First-principles data

Within DFT-PBEsol, BAs in F-43m (under a constant hydrostatic pressure of 8 GPa, in tension along [111], other stresses relaxed, stress and strain counted from the hydrostatic state) is found to have a true axial stress σt under 1% tensile strain of 3.70 GPa, a true axial stress σt under 2.5% tensile strain of 8.96 GPa, a true axial stress σt under 5% tensile strain of 17.0 GPa, a true axial stress σt under 7.5% tensile strain of 24.0 GPa, a true axial stress σt under 10% tensile strain of 29.9 GPa and a true axial stress σt under 12.5% tensile strain of 34.4 GPa.

Within DFT-r2SCAN, cubic Ru (elemental ruthenium) in Fm-3m (uniaxial tension along [100] superimposed on a constant hydrostatic pressure of 8 GPa, other stress components relaxed, stress and strain relative to the hydrostatic state) is found to have a true axial stress σt under 1% tensile strain of 3.58 GPa, a true axial stress σt under 2.5% tensile strain of 8.71 GPa, a true axial stress σt under 5% tensile strain of 17.7 GPa and a true axial stress σt under 7.5% tensile strain of 26.3 GPa.

An ordered alloy with Nb substituting for 1 of 16 Mo atoms in Mo (molybdenum) in Im-3m (Mo₁₅Nb cell in Pm-3m, no net charge, uniaxial-stress tension in [100], other stress components zero) was studied in RPBE, where its true axial stress σt under 12.5% tensile strain equals 27.1 GPa, its true axial stress σt under 13.8% tensile strain equals 26.9 GPa and its true axial stress σt under 15% tensile strain equals 25.9 GPa.

Within DFT-PBEsol, SiO2 in P42/mnm (rutile-type structure, in tension along [001], other stresses relaxed) (remark: past the first instability in r2SCAN) is found to have a true axial stress σt under 17.5% tensile strain of 58.1 GPa, a true axial stress σt under 20% tensile strain of 60.5 GPa, a true axial stress σt under 22.5% tensile strain of 62.1 GPa, a true axial stress σt under 25% tensile strain of 63.0 GPa, a true axial stress σt under 27.5% tensile strain of 62.8 GPa and a true axial stress σt under 30% tensile strain of 62.2 GPa.

Within RPBE, RuO2 in P42/mnm (rutile-type structure, in tension along [001], other stresses relaxed) is found to have a true axial stress σt under 1% tensile strain of 3.81 GPa, a true axial stress σt under 2.5% tensile strain of 9.53 GPa, a true axial stress σt under 5% tensile strain of 18.7 GPa, a true axial stress σt under 7.5% tensile strain of 27.0 GPa, a true axial stress σt under 10% tensile strain of 33.9 GPa and a true axial stress σt under 12.5% tensile strain of 39.4 GPa.

cubic CoAl (cobalt monoaluminide) in Pm-3m (uniaxial tension along [111] superimposed on a constant hydrostatic pressure of 4 GPa, other stress components relaxed, stress and strain relative to the hydrostatic state) was studied in RPBE, where its true axial stress σt under 30% tensile strain equals 28.2 GPa and its true axial stress σt under 32.5% tensile strain equals 27.6 GPa.

orthorhombic Ag₃Sn in Pmmn (D0a, cell axes b < c < a, [001] uniaxial tensile loading, transverse and shear stresses relaxed) was studied in RPBE, where its true axial stress σt under 15% tensile strain equals 3.54 GPa.

An ordered alloy with La on 1 of 16 W sites in W in Im-3m (neutral W15La cell of symmetry Pm-3m, in tension along [100], other stresses relaxed) was studied in RPBE, where its true axial stress σt under 1% tensile strain equals 3.40 GPa, its true axial stress σt under 2.5% tensile strain equals 7.98 GPa, its true axial stress σt under 5% tensile strain equals 14.3 GPa, its true axial stress σt under 7.5% tensile strain equals 19.0 GPa, its true axial stress σt under 8.8% tensile strain equals 20.4 GPa and its true axial stress σt under 10% tensile strain equals 21.2 GPa.

hexagonal V₂AlC (vanadium aluminium carbide) in P6₃/mmc (MAX-phase structure under uniaxial tensile stress along [2-1-10], lateral and shear stresses relaxed to zero) was studied in DFT-r2SCAN (remark: run without spin, though a magnetic state lies lower at the highest stress), where its true axial stress σt under 15% tensile strain equals 29.7 GPa and its true axial stress σt under 17.5% tensile strain equals 31.8 GPa.

cubic RuSi (ruthenium monosilicide) in Pm-3m (uniaxial tension along [100] superimposed on a constant hydrostatic pressure of 4 GPa, other stress components relaxed, stress and strain relative to the hydrostatic state) was studied in DFT-PBEsol (remark: past the first instability in r2SCAN), where its true axial stress σt under 8.8% tensile strain equals 28.6 GPa, its true axial stress σt under 10% tensile strain equals 28.8 GPa and its true axial stress σt under 12.5% tensile strain equals 28.0 GPa.

An ordered alloy with Sb substituting for 1 of 16 Cu atoms in Cu (copper) in Fm-3m (charge-neutral Cu₁₅Sb supercell (Im-3m) under uniaxial tensile stress along [110]) was studied in DFT-r2SCAN, where its true axial stress σt under 1% tensile strain equals 1.14 GPa, its true axial stress σt under 2.5% tensile strain equals 2.46 GPa, its true axial stress σt under 5% tensile strain equals 3.65 GPa, its true axial stress σt under 6.2% tensile strain equals 3.95 GPa, its true axial stress σt under 7.5% tensile strain equals 4.02 GPa and its true axial stress σt under 8.1% tensile strain equals 3.98 GPa.

An ordered alloy with Nb on 1 of 8 Ti sites in TiN in Fm-3m (neutral Ti7NbN8 cell of symmetry Fm-3m, in tension along [100], other stresses relaxed) was studied in RPBE, where its true axial stress σt under 15% tensile strain equals 27.8 GPa and its true axial stress σt under 17.5% tensile strain equals 26.9 GPa.